First-principles data

According to r2SCAN, Fe3Ni (P4/mmm) has an average volume per atom of 12 Å³ per atom.